r2SCAN+rVV10 gives a surface W atom (bonded to 10 W, and to N of the adsorbate; 0.2 Å above the adsorbate-free surface's top heavy atom; one of 3 alike) beside intact adsorbed Ti(NMe2)4 on bare W(110) (coverage 0.88 per nm²) (remark: at best metastable, as a reacted form is lower) a smallest bonded W–W distance of 2.73 Å, a length of the longest tungsten–tungsten bond of 3.22 Å and a W–N(ads) bond length of 2.24 Å.